orthorhombic AlB$_{5}$As$_{6}$ [Amm2, orthorhombic], P = 1 GPa by PBE+D3(BJ) => lattice constant a 6.783 Å, lattice constant b 3.449 Å, lattice constant c 18.33 Å, density 4.109 g/cm³, mean distance to the nearest neighbour 1.979 Å, shortest distance from As to its first shell of neighbours 1.883 Å